Calculated properties

Task: estimate the r²SCAN result for InCu2Bi (space group Pmmn).
Answer: volume 20 Å³/atom

Task: estimate the HLE17 result for ScTe (space group P6_3/mmc).
Answer: calculated band gap 0.0 eV